{"formula": "trigonal K3Cu2MgCl9", "sg": "P-3m1", "xc": "DFT-r2SCAN", "net magnetization [μB per atom]": 0.00}
{"formula": "SrCdMn2F8", "sg": "Cmmm", "xc": "r²SCAN+U", "net magnetization [μB per atom]": 0.00}
{"formula": "tetragonal MnNi14Al", "sg": "P4/mmm", "xc": "DFT-r2SCAN", "net magnetization [μB per atom]": 0.77}
{"formula": "triclinic Mn3O4F2", "sg": "P1", "xc": "r²SCAN+U", "net magnetization [μB per atom]": 0.78}